Computed values

- Cd₂Hg₃S₃Se₂ (space group Imm2), +1.2% (001) biaxial strain: PET-OMat-S (machine-learned potential) average volume per atom 28.3 Å³/atom
- La₄ZrPb₃O₄ (space group I4mm): DFT-r2SCAN formation energy from the elements -2.23 eV atom⁻¹
- CaZn₂WO₆ (space group R3): r2SCAN+D3(BJ) average ε_∞ 4.505, n_∞ (orientational average) 2.123, n_e − n_o -0.049
- Ca₃Al₄Cd₂ (space group P6̄2m): DFT-PBEsol K_0 50 GPa